First-principles data

With r2SCAN+rVV10, we obtain for Au2VSb (I4/mmm) a volume per atom of 18 Å³/atom. With r2SCAN+rVV10, we obtain for InP₅Zn₄ (P-3m1, #164) a volume per atom of 19 Å³/atom. With r2SCAN+rVV10, we obtain for CuHfTaTe₅ (Cmc2₁, #36) a volume per atom of 29 Å³/atom. With DFT (r2SCAN), we obtain for InPtSi₂ (P2₁/c, #14) a volume per atom of 19 Å³/atom. Calculations on Sc₄Se₅ (C2/m, #12) with r2SCAN+rVV10 yield a volume per atom of 22 Å³/atom. Calculations on La3Hf4N3 (P-3) with DFT (r2SCAN) yield a volume per atom of 20 Å³/atom. With r2SCAN+rVV10, we obtain for BiSe₆Si₂ (P-1, #2) a volume per atom of 29 Å³/atom. With DFT (r2SCAN), we obtain for B₃Cr₂La₂ (Cmm2, #35) a volume per atom of 19 Å³/atom.